DFT results

With ωB97M-V//PBE0-D3(BJ), we obtain for the gas-phase reaction Mo(NMe2)4 + NH3 → Mo(NH2)(NMe2)3 + HNMe2 (remark: not checked against measurements) a ΔH(298 K) of reaction of 19.6 kJ/mol, a ΔG_rxn at 298 K and 1 bar of 9 kJ/mol, a ΔG_rxn at 500 K and 1 bar of 0.0 kJ/mol and a ΔG_rxn at 700 K and 1 bar of -8 kJ/mol.
Calculations on single Mo atom on freestanding h-BN monolayer with a 21.8° tilt grain boundary of pentagon-heptagon (5-7) pairs containing N-N bonds (adsorption from the upper side, 96 sheet atoms per supercell) with HSE06+rVV10 on r²SCAN+rVV10 geometries (remark: the cell has a second, opposite boundary) yield an ε_HOMO relative to E_vac on the atom's side of -4.64 eV and a LUMO energy relative to the vacuum level on the atom's side of -1.90 eV.
Calculations on gaseous (CF3)2CO (name: hexafluoroacetone) with B2GP-PLYP-D3(BJ)//ωB97X-D3(BJ) yield an IP_vert of 12.11 eV, an adiabatic ionization potential of 11.36 eV and an EA_ad of 1.38 eV.
Calculations on gaseous MnH(CO)2 (name: dicarbonylhydridomanganese) with ωB97M-V//ωB97X-D3(BJ) (remark: not checked against measurements; spin-contaminated) yield an anion vertical detachment energy of 1.77 eV.
With optB88-vdW//rev-vdW-DF2, we obtain for the reaction CHNH* → CH* + NH* on Al/Co-terminated CoAl(110) (remark: the same calculation in rev-vdW-DF2 missed its lab check) a barrier height from the adsorbed reactant to the transition state of 0.90 eV.
Calculations on Si-N bond breaking by HF + H3O⁺ (aqueous, SiO_xN_y cluster model Si(OSiH3)2(OH)-NHSiH3) (with 3 extra water molecules treated explicitly, 1 mol L⁻¹ preassembled etchant, via an associative pathway) with LC-ωPBE-D3(BJ)/SMD//B3LYP-D4 (remark: this method missed its lab check) yield a complexation free energy at 25 °C (reactant complex minus separated reactants) of 17.4 kJ/mol, a Gibbs free energy of the first transition state (Si-F bond formation and H transfer) relative to the separated reactants at 25 °C of 32.1 kJ/mol, a relative Gibbs energy of the intermediate adduct (25 °C, separated reactants taken as zero) of -13.1 kJ/mol, a free energy of the second transition state (Si–N bond breaking) relative to the isolated reactants at 25 °C of 11.3 kJ/mol and a Gibbs free energy of the product complex relative to the separated reactants at 25 °C of -52.8 kJ/mol.
With ωB97M-V//ωB97X-D3(BJ), we obtain for gaseous ZrH2F (name: fluorodihydridozirconium) (remark: not checked against measurements; a ground state's spin is unsure) an EA_ad of 0.75 eV and an anion vertical detachment energy of 0.86 eV.
Calculations on the reaction SiH2Cl2(g) → SiH2Cl* + Cl* (dissociative adsorption) at neighbouring atoms of two dimers in one row (bare Si and bare Si) on otherwise H-covered Si(001) with a (2×1) reconstruction (cell cross-section 2.36 nm² parallel to the surface) with transition-state theory on RPBE//r²SCAN+rVV10 (remark: r2SCAN+rVV10 missed its lab check on barriers) yield a log10(rate/s⁻¹) per free site from the gas at 1 Torr, 400 °C of -2.9, a log10(rate/s⁻¹) per free site from the gas at 1 Torr, 600 °C of -1.8, a log10(rate/s⁻¹) per free site from the gas at 1 Torr, 800 °C of -1.1 and a log10(rate/s⁻¹) per free site from the gas at 1 Torr, 1000 °C of -0.6.
Calculations on L12 ZnPt3 (at the r2SCAN equilibrium geometry) with HSE06 + Boltzmann transport with a constant relaxation time (remark: the same calculation in r2SCAN missed its lab check on Hall coefficients for a constant mean free path) yield an ordinary Hall coefficient for ωcτ ≪ 1 at 295 K (RH < 0 for electrons) of 0.682 ×10⁻¹⁰ m³/C.
Calculations on an H atom (neighbours Ga at 1.56 Å (which has 3 O), Ga at 2.13 Å (4 O); nearest O at 2.38 and 2.65 Å) at interstitial H (charge -1; as H on metal; nearest metals Ga at 1.6 Å, Ga at 2.1 Å, Ga at 2.9 Å, Zn at 3.1 Å and Zn at 3.2 Å) in Ga-Zn-O in the amorphous phase (Ga:Zn at. ratio 2:1) with HSE06 on r²SCAN geometries (remark: such values missed their lab check, which had only other elements; a learned potential made the glass; usually not the lowest form at this charge; includes a lasting rearrangement of the glass) yield a ²H quadrupolar coupling constant (C_Q) of 0.088 MHz and a quadrupolar asymmetry parameter ηQ of 0.09.
With r²SCAN, we obtain for Au on Rh's site at the top of the slip by 1/6[11-2] on (111) in Rh (Fm-3m) (remark: not checked against measurements) a segregation energy at the site closest to the fault plane (negative = bound) of -0.180 eV and a change in fault energy per 1% of sites, estimated for a dilute random solid solution of -6.0 mJ/m².
Calculations on Si-O bond breaking by H3PO4(aq) in SiO2 modeled as a Si(OSiH3)2(OH)-OSiH3 cluster (3 additional explicit water molecules, 1 M etchant, associative mechanism) with B3LYP-D4/C-PCM (remark: this method missed its lab check) yield a Gibbs free energy at 25 °C of the upper point relative to the lower point (points taken from the ωB97M-V barrier) of 70.7 kJ/mol.
Calculations on a lone ruthenium (Ru) atom on free-standing pristine monolayer h-BN, lattice stretched 2% in both in-plane directions with rev-vdW-DF2 on r²SCAN+rVV10 geometries (remark: the same calculation in r2SCAN+rVV10 missed its lab check) yield a −ΔE_ads at the most stable site, relative to the free atom of 1.33 eV and an energy at the top of the pass-through barrier, relative to the atom far from the sheet of 3.70 eV.
With ωB97X-D3(BJ), we obtain for gaseous SiH2(CO)⁺ (doublet, cation of: carbonyldihydridosilicon) a r(Si-H) (center to ligand) of 1.472 Å, a Si–C distance of 1.943 Å, a C–Si–H angle of 102 ° and a hydrogen–silicon–hydrogen angle of 123 °.
Calculations on the mean line of the regular O atoms inside the amorphous SiO2 in a stack of SiO2 on Si(001) under 1.5% biaxial tension with HSE06 ΔSCF (remark: one small model of the interface) yield an O 1s peak position in binding energy (zero at the Si VBM, one-point experimental calibration) of 532.43 eV.
Calculations on a shorted capacitor of wurtzite Al0.67Sc0.33N (0001) between Al(111) electrodes (8 cation planes thick, ordered alloy with zigzag chains of the rarer cation, fcc Al strained to fit the film, abrupt single-domain model, with 1/3 N removed for each outermost cation at its top interface, polarized away from the top interface) with r²SCAN+rVV10 (remark: not checked against measurements; an electrode reconstructed in the reference capacitor) yield a shift in the top-electrode electron injection barrier, referenced to the stoichiometric interface of -0.19 eV.
Calculations on P migration by the interstitial mechanism in TiSi2 (Fddd) (at rest P takes a site of Si and pushes that atom out, with a the shortest axis and c the longest, in the fastest direction, along [100], under 1 bar of P2, as if the solution stayed dilute and no compound formed) with PBEsol + harmonic transition-state theory on rescaled r²SCAN geometries and vibrations (remark: not checked against measurements; a lower, broken-up form of the interstitial isn't counted; one saddle of the network is mostly a move of host atoms, with an assumed prefactor; an unconverged hop may be higher) yield a common logarithm of the permeability coefficient in atoms per metre per second at 100 °C of -0.5, a common logarithm of the permeability coefficient in atoms per metre per second at 400 °C of 7.3 and a common logarithm of the permeability coefficient in atoms per metre per second at 800 °C of 10.8.
Calculations on PH2 adsorbed on Ru/Si-terminated CsCl-type RuSi(110) with RPBE//rev-vdW-DF2 (remark: the same calculation in rev-vdW-DF2 missed its lab check) yield a reaction energy of formation from gaseous PH3 and gaseous H2 of -0.87 eV.
With HSE06, we obtain for an In atom (bonded to 4 O at 2.03 to 2.17 Å; 4.4 Å into the amorphous In3GaZn2O8 from the interface) in a stack of all-amorphous Al2O3-on-In3GaZn2O8 stack (remark: one small model of the interface) a ground-state In partial charge from intrinsic atomic orbitals of 1.26 e.
With rev-vdW-DF2, we obtain for the band of the antisymmetric deformation of CH3 bonded to C (mixed with the antisymmetric deformation of CH3 bonded to N; scissor of CH2 bonded to C and N; 5 modes per cell) at the reacting site after the step N-H* + Hf(NEtMe)4 → N-Hf(NEtMe)3* + HNEtMe on (NH2 + H)/AlN(10-10) at full coverage (one NH2 atop each surface Al, one H atop each surface N) (cell covering 0.9 square nanometres) (remark: the product may have lower forms) an intensity-weighted band center in the harmonic approximation of 1428 cm⁻¹.
With rev-vdW-DF2, we obtain for CH3CH* dissociation to CH2CH* + H* at the (110) surface of molybdenum (remark: this method missed its lab check) a barrier height from the adsorbed reactant to the transition state of 0.21 eV.
Calculations on the reaction CH3NCH2O* + O* → CH3NCHO* + OH* on Cu(111) with rev-vdW-DF2 (remark: this method missed its lab check) yield a reaction barrier referenced to the separately adsorbed reactants of 0.74 eV.
Calculations on N_O in amorphous In-Ga oxide (In:Ga = 2:1) (at the oxygen site bound to gallium at 1.92 and 1.94 Å and to indium at 2.06 Å before defect formation) with r²SCAN (remark: a learned potential made the glass; not checked against measurements, and a related check on crystals missed; a single hole may be bound too weakly; one site in one model) yield a trap depth Ec − Et (0/+) of -0.18 eV and a trap level Et − Ev (0/+) of 1.60 eV.
Calculations on the initial uptake of MoO2Cl2 after the inhibitor butanal (100 Pa; a layer with a one-molecule gap in each cell wherever it stays) on bare Mo(110) versus hydroxylated monoclinic ZrO2(-111), with 4.5 bridging OH per nm² (precursor at 10 Pa) with transition-state theory on rev-vdW-DF2//r²SCAN+rVV10 (no better than guessing on published processes) (remark: this method missed its lab check on sticking probabilities; first steps on ideal surfaces, not a film's selectivity; the limits are for a further step that takes 1 s or no time; this approach missed its lab check on selectivity; uptake on Mo(110) is rough; uptake on ZrO2 is rough) yield a lower limit of log10 of the uptake-rate ratio Mo(110)/ZrO2 at 550 °C of -1.9 and an upper bound of log_10(r_Mo(110)/r_ZrO2), r = uptake rate, at 550 °C of 0.0.